Simulation summary

amorphous indium-gallium oxide (2:1 In:Ga), In atom (bonded to 5 O; to 6 O without the defect; 3.73 Å from the defect) at an O vacancy (charge +2; the missing O was bonded to 2 In and 1 Ga; nearest metals Ga at 2.0 Å, In at 2.3 Å, In at 2.6 Å, Ga at 2.9 Å and Ga at 3.7 Å) by LAK on r2SCAN geometries (remark: such values missed their lab check, which had only other elements; a learned potential made the glass) → ¹¹⁵In quadrupolar coupling constant C_Q 284 MHz
gallium vacancy in the vicinity of the interface between a pseudomorphic Al0.5Ga0.5N layer and GaN(0001), 4.2 Å into the GaN from interface 2 (N-face (000-1) GaN against Al0.5Ga0.5N), site bonded to 4 N by HSE (remark: one site in one model) → total spin magnetic moment (q = 0) 3 μ_B, d_min(N–N) across the vacancy, q = 0 3.44 Å, maximum Hirshfeld spin moment on a single atom (N), charge state 0 0.72 μ_B
a shorted capacitor of polar (Pca21) Hf0.5Zr0.5O2 (001) on Ti-ended TiN(111) and under W(110), 8 cation planes thick, ordered alloy, rock-salt TiN and bcc W strained to fit the film, abrupt single-domain model, polarization counted from cubic fluorite, polarized toward the top interface by r2SCAN+rVV10 (remark: not checked against measurements) → normal component of the electric field within the film (negative if directed against the polarisation) 5.5 MV/cm
bixbyite-phase In2O3(111) after hydroxylation, with 3.4 OH/nm² in bridging positions, surface O atom (bonded to 2 In, and to C of the adsorbate; 0.7 Å below the adsorbate-free surface's top heavy atom) beside intact adsorbed HCOOH, adsorbed at an areal density of 0.56/nm² by PBEsol ΔSCF on r2SCAN+rVV10 geometries (remark: at best metastable, as a reacted form is lower) → O 1s BE (vs. E_vac of the adsorbate-free surface, one-point calibration to experiment) 535.42 eV, ΔEB(O 1s) relative to the substrate line 1.36 eV
reaction AlCpI2* → AlI2* + (Cp)* on Al/Ir-terminated IrAl(110) by RPBE//rev-vdW-DF2 (remark: an adsorbate's ring lies on the surface, and has nearly left its metal; further bonds break past the saddle) → activation energy from the adsorbed reactant 0.71 eV
one adsorbed Bi atom on an Pt(111) substrate by RPBE (remark: the same calculation in r2SCAN+rVV10 missed its lab check on barriers) → hopping diffusion barrier E_hop along the lowest-barrier direction 0.205 eV
4H-SiC(0001), with one OH on each top Si atom, ordered monolayer of the silanetriol C4H12O3Si (O-H* + R-Si(OH)3 → O-Si(OH)2R* + H2O, R = butyl), 3.49 × 10¹⁴ molecules/cm², 2 per cell by rev-vdW-DF2 (remark: this kind of calculation missed its lab check; on the hexagonally stacked one of this polytype's two terraces; such tilts were far too large; the silanes aren't cross-linked) → average tail tilt angle from the surface normal 22 degrees
TiAl in P4/mmm, #123, L1₀ lattice, sheared in the [110] direction on the (001) plane, remaining stresses relaxed by r²SCAN (remark: run without spin, though a magnetic state lies lower at the highest stress) → stiffness of the softest long-wavelength acoustic mode at a shear strain of 14% 16.8 GPa, stiffness of the softest long-wavelength acoustic mode at a shear strain of 17.5% 6.2 GPa
reaction Cu(acac)2* + H* → Cu(acac)* + Hacac* on Al-terminated θ-CuAl2(001) precovered with 16.4 H per nm², 1.83 nm² cell, Hacac: acetylacetone (enol), acac: acetylacetonate by r2SCAN+rVV10//rev-vdW-DF2 (remark: the same calculation in rev-vdW-DF2 missed its lab check on clean surfaces' barriers; the surface itself rearranges; the layer rearranges into a higher form than its reference, and a lower one may exist; may include a further rebuilding of the surface; only an estimate, as no saddle converged; further bonds break past the saddle) → reaction barrier referenced to the separately adsorbed reactants 1.90 eV
beta-Si3N4 (0001) (clean surface), N atom (in C8H19N2Si; bonded to C and Si, and to Si of the surface; N-C 1.53 Å, N-Si 1.84 Å, N-surface Si 1.77 Å) of reacted SiH2(NHtBu)2 (split into C8H19N2Si (on N and Si), H (on Si) and 2 × H (on N)), adsorbed at an areal density of 0.67/nm² by HSE06 ΔSCF on r2SCAN+rVV10 geometries (remark: not checked against measurements; the surface is metastable, as it has a lower form; other products may be lower) → core-level N 1s binding-energy shift (relative to N bonded to H, C and Si in gaseous SiH2(NHtBu)2) -0.20 eV
reaction MoH2(cyclo[CCHCHCHCH])(Cp)* → MoH2(Cp)* + cyclo[CCHCHCHCH]* on Mo/N-terminated β-Mo2N(001) by rev-vdW-DF2 (remark: this method puts whole depositions too far uphill; an adsorbate's ring lies on the surface, and has nearly left its metal) → energy change of the surface reaction, each species adsorbed on its own -0.32 eV
ZnTe (F-43m) with a substitutional gallium concentration of 1.1×10²¹ cm⁻³ (6.25% of the zinc sublattice), periodically repeated neutral impurity, at the pure host's r2SCAN+rVV10 lattice constants, SOC not included by r²SCAN (remark: not checked against measurements; its carriers are neither clearly free nor bound) → spin magnetic moment per dopant atom 0.91 μ_B, Ga magnetic moment 0.23 μ_B, magnetic moment on the nearest neighbors of Ga 0.37 μ_B